Computed values

InGaZnO4 (amorphous), Zn atom (bonded to 5 O at 1.94 to 2.16 Å), quenched structure 2, no defects | DFT-r2SCAN (remark: such values missed their lab check; a learned potential made the glass) | ⁶⁷Zn quadrupole coupling C_Q (eQV_zz/h): -20.0 MHz | ηQ: 0.76